First-principles data

Ag4Pd4Au2Po4Te7 [P-3m1] was studied in r²SCAN+rVV10, where its formation enthalpy equals -0.09 eV per atom.
Within HSEsol, Hg2GaSCl2 [C2/m] is found to have a formation enthalpy of -0.73 eV per atom.
Within HSE06, YBi2O4I [P4/mmm] is found to have a formation enthalpy of -1.94 eV per atom.
Within r2SCAN, Re5Os8Cu [P-6m2] is found to have a formation enthalpy of -0.02 eV per atom.